Calculated properties

PBEsol predicts that the C_i–v_Ru complex in RuSi (ruthenium monosilicide) in Pm-3m, No. 221 (remark: not checked against measurements) has a ΔE_f relative to the most stable C site (Ru-rich limit set by E_f = 0 for a native defect) of 1.56 eV, a ΔE_f relative to the most stable C site (Si-rich limit set by E_f = 0 for a native defect) of 0.00 eV and a formation energy relative to the most stable C site, at the midpoint of the chemical potential range of 0.01 eV. r2SCAN predicts that the C_i–v_Ni complex in Ni3Si (trinickel silicide) in Pm-3m, No. 221 (remark: not checked against measurements) has a ΔE_f relative to the most stable C site (Ni-rich limit set by E_f = 0 for a native defect) of 1.21 eV, a ΔE_f relative to the most stable C site (Si-rich limit set by E_f = 0 for a native defect) of 0.68 eV and a formation energy relative to the most stable C site, at the midpoint of the chemical potential range of 0.95 eV.